Simulation summary

Task: estimate the r2SCAN meta-GGA result for Al₃CuCa₂ [P6₃/mmc].
Answer: total e–ph coupling constant 0.25, relative contribution of the three lowest phonon branches to λ 11 %, critical temperature for superconductivity 0.00 K, superconducting critical temperature T_c (anisotropic calculation) 0.00 K, electronic heat capacity coefficient renormalised by electron-phonon coupling 5.9 mJ/(K² mol of formula units) and total DOS at the Fermi level (both spins) 0.33 per eV per atom